Computed values

tetragonal BNi2Rh4Zr2 (space group I4/mmm); r²SCAN; formation energy per atom -0.8 eV/atom
triclinic C7H5ClN4 (space group P-1); r2SCAN+rVV10; formation energy per atom 0.1 eV/atom
monoclinic Cr5Se8Tl (space group C2/m); r²SCAN; formation energy per atom -0.8 eV/atom
orthorhombic FeHf4Ru3 (space group Pmmm); r²SCAN; formation energy per atom -0.7 eV/atom
Mn5(HAsO4)2(AsO4)2·10H2O (space group P-1); r2SCAN+U; formation energy per atom -1.4 eV/atom
MoRuB (space group Pnma); r²SCAN; formation energy per atom -0.3 eV/atom
Sr2HoMoO6 (space group P21/c); r2SCAN+U; formation energy per atom -3.1 eV/atom
tetragonal Ge3Ni4Sr2Zn (space group P-4m2); r²SCAN; formation energy per atom -0.4 eV/atom
layered perovskite Eu2Na2O10Ti3; r²SCAN; formation energy per atom -3.1 eV/atom
hexagonal Ga5RhZr3 (space group P-62m); r²SCAN; formation energy per atom -0.7 eV/atom
orthorhombic Pd5Ti6Zn (space group Cmmm); r²SCAN; formation energy per atom -0.5 eV/atom
YCu8Al4 (space group I4/mmm); r²SCAN; formation energy per atom -0.3 eV/atom